compound & symmetry & system & theory & solution energy of Se on the Au site [eV] & ΔH_sol(Se on Au site) at saturation [eV] & Se_Au defect relaxation volume ΔV_rel [Å³] & binding energy E_bind of the Se–vacancy pair (Se on the Au sublattice) [eV] \\
\hline
AgAu2 & Immm & dilute Se solute & r2SCAN & 0.74 & 0.99 & 4.4 & 0.34 \\